[PBEsol] Pt2GeSi in Pmn21, -1% biaxial strain in the (010) plane: total density of states (TDOS) at EF = 0.230 states/eV per atom, ΔE vs. the undeformed cell = 2.206 meV atom⁻¹, average in-plane stress (σxx + σyy)/2 (tensile > 0) = -2.288 GPa
[LDA] monoclinic Pb2K2Se5 in C2/c: E_form = -0.62 eV per atom